NaTlBa2Br6 [R3]
functional: r²SCAN+rVV10
principal EFG component V_zz at the Na site: 0.092 ×10²¹ V/m²
η_Q(Na): 0.00
Na quadrupolar coupling constant C_Q (absolute value): 0.231 MHz
highest Na NQR frequency: 0.116 MHz
principal EFG component V_zz at the Tl site: 3.90 ×10²¹ V/m²
η_Q(Tl): 0.00

ScVSn [P4/nmm]
functional: r²SCAN
principal EFG component V_zz at the Sc site: -1.15 ×10²¹ V/m²
η_Q(Sc): 0.00
Sc quadrupolar coupling constant C_Q (absolute value): 6.13 MHz
highest Sc NQR frequency: 1.31 MHz
principal EFG component V_zz at the V site: -1.03 ×10²¹ V/m²
η_Q(V): 0.00

NaMnBr3 [R-3]
functional: r²SCAN+U+rVV10
principal EFG component V_zz at the Na site: 0.00 ×10²¹ V/m²
principal EFG component V_zz at the Mn site: 0.128 ×10²¹ V/m²
η_Q(Mn): 0.00
Mn quadrupolar coupling constant C_Q (absolute value): 1.02 MHz
highest Mn NQR frequency: 0.307 MHz
principal EFG component V_zz at the Br site: -13.2 ×10²¹ V/m²

La3Ru2Si4 [C2/m]
functional: r²SCAN
principal EFG component V_zz at the Ru site: 2.16 ×10²¹ V/m²
η_Q(Ru): 0.94
Ru quadrupolar coupling constant C_Q (absolute value): 24.0 MHz
highest Ru NQR frequency: 6.41 MHz

YPd4In [F-43m]
functional: r²SCAN
principal EFG component V_zz at the Y site: 0.00 ×10²¹ V/m²
principal EFG component V_zz at the Pd site: -9.84 ×10²¹ V/m²
η_Q(Pd): 0.00
Pd quadrupolar coupling constant C_Q (absolute value): 157 MHz
highest Pd NQR frequency: 47.1 MHz
principal EFG component V_zz at the In site: 0.00 ×10²¹ V/m²

SrHgRuO5 [P63/m]
functional: r²SCAN
principal EFG component V_zz at the Ru site: -13.6 ×10²¹ V/m²
η_Q(Ru): 0.31
Ru quadrupolar coupling constant C_Q (absolute value): 151 MHz
highest Ru NQR frequency: 44.6 MHz

La2Co2Sn2C [C2/m]
functional: r²SCAN
principal EFG component V_zz at the La site: -5.17 ×10²¹ V/m²
η_Q(La): 0.95
La quadrupolar coupling constant C_Q (absolute value): 25.8 MHz
highest La NQR frequency: 4.98 MHz
principal EFG component V_zz at the Co site: 4.45 ×10²¹ V/m²
η_Q(Co): 0.23

Ti3Fe4Si4 [Immm]
functional: r²SCAN
principal EFG component V_zz at the Fe site: -3.67 ×10²¹ V/m²
η_Q(Fe): 0.46

Cs2AgBr3Cl [Amm2]
functional: r²SCAN+rVV10
principal EFG component V_zz at the Cl site: 13.7 ×10²¹ V/m²
η_Q(Cl): 0.23
Cl quadrupolar coupling constant C_Q (absolute value): 27.1 MHz
highest Cl NQR frequency: 13.7 MHz

C8H12Cl6CuN4S2 [P-1]
functional: r²SCAN+rVV10
principal EFG component V_zz at the Cu site: -12.3 ×10²¹ V/m²
η_Q(Cu): 0.13
Cu quadrupolar coupling constant C_Q (absolute value): 65.2 MHz
highest Cu NQR frequency: 32.7 MHz

Sr2ZnSnSe5 [Cmc21]
functional: r²SCAN+rVV10
principal EFG component V_zz at the Zn site: 6.68 ×10²¹ V/m²
η_Q(Zn): 0.51
Zn quadrupolar coupling constant C_Q (absolute value): 19.7 MHz
highest Zn NQR frequency: 5.65 MHz
principal EFG component V_zz at the Sn site: -6.72 ×10²¹ V/m²
η_Q(Sn): 0.27

Ba4Bi5As2 [P2/m]
functional: r²SCAN+rVV10
principal EFG component V_zz at the As site: -22.9 ×10²¹ V/m²
η_Q(As): 0.51
As quadrupolar coupling constant C_Q (absolute value): 172 MHz
highest As NQR frequency: 89.6 MHz